Simulation summary

compound & space group & theory & result & measured \\
\hline
Ta$_5$Ge$_3$C & #193 & r²SCAN & elastic constant C$_{11}$ 404 GPa; elastic constant C$_{12}$ 152 GPa; elastic constant C$_{13}$ 121 GPa; elastic constant C$_{33}$ 356 GPa; elastic constant C$_{44}$ 98.2 GPa & - \\
Y$_2$In$_3$Sn & #25 & r²SCAN & density of states at the Fermi level with spin-orbit coupling 0.34 per eV per atom & - \\
Ce$_7$Rh$_3$ & #186 & r²SCAN & Ce 5d PDOS per atom integrated over occupied states 2.2; barycentre of the filled part of the Ce 5d band referenced to the Fermi energy -1.62 eV; Ce 4f PDOS per atom integrated over occupied states 1.1; barycentre of the filled part of the Ce 4f band referenced to the Fermi energy -0.32 eV; Rh 4d PDOS per atom integrated over occupied states 8.2; barycentre of the filled part of the Rh 4d band referenced to the Fermi energy -2.83 eV & - \\
Pd$_4$Cu$_3$Au$_2$ & #12 & r²SCAN & CIELAB lightness L* 82; redness (a*) 1; CIELAB b* 6; CIE 1976 a,b chroma 6 & - \\
NiPd$_3$Al$_4$ & #123 & r²SCAN & imaginary part of the interband dielectric function at 3 eV 9.8; imaginary part of the interband dielectric function at 5 eV 6.2 & - \\
LaNi$_3$Cu$_2$ & #65 & r²SCAN & magnitude of the Cu quadrupole coupling constant 30.5 MHz; highest nuclear quadrupole resonance frequency of copper 17.0 MHz & - \\
Cu$_3$Co$_3$Te$_2$O$_{16}$ & #1 & r²SCAN+U & calculated minimum direct energy gap 0.39 eV; calculated SOC-corrected band gap 0.32 eV & - \\
Ta4CoCu & P4/mcc & r²SCAN & mean Bader charge on tantalum atoms 0.62 e; mean Bader charge on cobalt atoms -1.37 e; mean Bader charge on copper atoms -1.13 e & - \\
Ba$_2$PtGe & #160 & HSE & calculated band gap 0.00 eV & - \\
MgRhSn$_4$ & #140 & r²SCAN & unscreened plasma frequency 4.26 eV; rms Fermi velocity ⟨v_F²⟩^(1/2) 5.87 ×10⁵ m/s; interconnect figure of merit ρλ 17.6 ×10⁻¹⁶ Ω m²; minimum unscreened plasma frequency 3.39 eV; highest plasma frequency ω$_p$ in any direction 5.62 eV; best-axis ρλ 11.5 ×10⁻¹⁶ Ω m² & - \\
LaNi9Ge4 & I4/mcm & r²SCAN & unscreened plasma frequency 2.80 eV; rms Fermi velocity ⟨v_F²⟩^(1/2) 2.15 ×10⁵ m/s; interconnect figure of merit ρλ 14.9 ×10⁻¹⁶ Ω m²; minimum unscreened plasma frequency 2.57 eV; highest plasma frequency ω$_p$ in any direction 3.20 eV; best-axis ρλ 11.3 ×10⁻¹⁶ Ω m² & - \\
BaUSi$_2$O$_8$ & #63 & r²SCAN & density ρ 5.19 g cm⁻³ & - \\
FrMg$_4$Sb$_3$ & #123 & HSE & calculated band gap 1.42 eV & - \\
Ru$_6$Al$_5$As & #71 & r²SCAN & As 4p PDOS per atom integrated over occupied states 3.2; barycentre of the filled part of the As 4p band referenced to the Fermi energy -5.41 eV & - \\
Sr$_2$Ni$_5$Zn$_{12}$ & #166 & r²SCAN & electronic density of states at the Fermi level N(E$_F$) 0.47 per eV per atom & - \\
Zr$_2$N$_2$Se & #164 & r²SCAN & EFG tensor eigenvalue V$_{zz}$ for Zr 3.28 ×10²¹ V/m²; asymmetry parameter of the electric field gradient at Zr 0.00; magnitude of the Zr quadrupole coupling constant 14.0 MHz; highest nuclear quadrupole resonance frequency of zirconium 4.19 MHz; EFG tensor eigenvalue V$_{zz}$ for N -0.78 ×10²¹ V/m²; asymmetry parameter of the electric field gradient at N 0.00 & - \\
Zn2MnPN4 & I-42m & HSE & calculated minimum direct energy gap 1.29 eV & - \\
La5Sn2 & C2/c & r²SCAN & EFG tensor eigenvalue V$_{zz}$ for Sn 5.53 ×10²¹ V/m²; asymmetry parameter of the electric field gradient at Sn 0.98 & - \\
B$_3$AsO$_6$ & #15 & r²SCAN & B 2p PDOS per atom integrated over occupied states 1.1; mean energy of the filled boron 2p states measured from the valence band edge -5.83 eV; As 4s PDOS per atom integrated over occupied states 1.6; mean energy of the filled arsenic 4s states measured from the valence band edge -7.05 eV; As 4p PDOS per atom integrated over occupied states 1.6; mean energy of the filled arsenic 4p states measured from the valence band edge -4.29 eV & - \\
La$_3$SnO & #44 & r²SCAN+rVV10 & unscreened plasma frequency 2.71 eV; rms Fermi velocity ⟨v_F²⟩^(1/2) 3.08 ×10⁵ m/s; interconnect figure of merit ρλ 22.5 ×10⁻¹⁶ Ω m²; minimum unscreened plasma frequency 2.38 eV; highest plasma frequency ω$_p$ in any direction 3.08 eV; best-axis ρλ 17.0 ×10⁻¹⁶ Ω m² & - \\
Zr$_3$Ru$_2$Rh & #123 & r²SCAN & reflectance at 450 nm 45 %; reflectance at 550 nm 45 %; reflectance at 633 nm 51 %; reflectance at 650 nm 52 % & - \\
PrSb5O12 & R-3m & r²SCAN & heat of formation -1.86 eV per atom & - \\
BiVO$_4$ & #60 & r²SCAN & dE_g/dP -38.2 meV/GPa; calculated volume deformation potential of the band gap a$_V$ 3.34 eV; calculated dE_g^dir/d ln V 3.56 eV; incompressibility K 87.3 GPa & BiVO4 (C2/c): bulk modulus = 150 GPa \\
Ca3PdAs2 & Pnma & r²SCAN shifted to the HSE06 gap & n$_∞$ 3.39; high-frequency dielectric constant 11.5; refractive index n (λ = 589 nm) 3.57; long-wavelength Δn 0.243; birefringence at 589 nm 0.399; direct absorption edge (α = 1 μm⁻¹) 0.70 eV & - \\